DFT results

Ba atom inserted into amorphous SiO2, charge 0 e, most stable site in each amorphous cell, cell-averaged by r2SCAN meta-GGA (remark: this method missed its lab check; a learned potential made the glass) -> distance between Ba and the closest atom 2.36 Å
extra Ba atom in FSG dielectric (SiOF) (7% F), charge 0 e, most stable site in each amorphous cell, cell-averaged by r2SCAN meta-GGA (remark: this method missed its lab check; the glass is a bond-switching model) -> distance between Ba and the closest atom 2.30 Å
an extra Ba atom in amorphous Si3N4, charge 0, mean over cells' lowest sites by r2SCAN meta-GGA (remark: this method missed its lab check; a learned potential made the glass; the guest binds to a flaw of the glass in some cells) -> distance between Ba and the closest atom 2.56 Å
an extra Ba atom in hydrogenated amorphous silicon carbonitride (SiCN:H) with 39% H, charge +1, mean over cells' lowest sites by r2SCAN meta-GGA (remark: this method missed its lab check; the glass is a bond-switching model; charge or spin leaves the guest in some cells) -> distance between Ba and the closest atom 2.57 Å
Ba interstitial in carbon-doped oxide (SiCOH) with CH3:Si = 2:3, charge +1 e, most stable site in each amorphous cell, cell-averaged by r2SCAN meta-GGA (remark: this method missed its lab check; the glass is a bond-switching model) -> distance between Ba and the closest atom 2.86 Å